Calculated properties

Calculations on Ba2ZnAl (Imm2) (-1.5% biaxial strain in the (100) plane) with r²SCAN (remark: doubtful: the k-mesh, or the interpolation on it, may be too coarse) yield a distance from zinc to the closest atom in its first coordination shell of 2.559 angstrom, a longest center-to-vertex distance in the Zn coordination polyhedron of 2.559 angstrom and an ε⊥ (normal to the (100) plane) of 0.795 %. Calculations on BiLa2Te (Pmmm, no. 47) with HSEsol yield a calculated Eg of 0.00 eV. Calculations on Bi2HgHf6 (P-62m, no. 189) with GGA-PBEsol yield an enthalpy of formation of -0.15 eV per atom. As measured, MnS (wurtzite, P63mc) has an ordered moment of 5 μB (for Mn). With BLYP, we obtain for γ-MnS (P63mc, no. 186) (90° spin-spiral state) a maximum atom-resolved spin moment of 4.555 Bohr magnetons and an energy difference ΔE with respect to the FM-initialised solution of -96.70 meV per Mn atom. With HSE06+D3(BJ), we obtain for FeYI (P-3m1, no. 164) (in the unit cell of YGaI) a DOS near EF (about ±0.2 eV) of 0.257 states/eV per atom, a spin polarization ratio near the Fermi energy of -50.57 % and a maximum atom-resolved spin moment of 2.878 Bohr magnetons. Calculations on Ag5Ge (R32, no. 155) with r²SCAN yield an elastic stiffness constant C33 of 144.3 GPa, an elastic stiffness constant C44 of 20.86 GPa, a Poisson's ratio from the Hill-averaged bulk and shear moduli of 0.413, a longitudinal sound velocity vl (polycrystalline) of 3.552 km/s, a transverse wave speed cT in a polycrystalline solid of 1.370 km/s and a Debye temperature ΘD from the average sound velocity of 178.9 K. With PET-OMat-S (machine-learned potential), we obtain for MoNb3V2C4 (P3m1, no. 156) a lowest q = 0 optical phonon frequency ν_opt (minus sign if imaginary) of -71.68 cm^-1. Calculations on ZrPbP2O8 (C2/m, no. 12) with GGA-PBEsol (remark: doubtful) yield a hole effective mass (harmonic mean over directions) of 1.360 mₑ.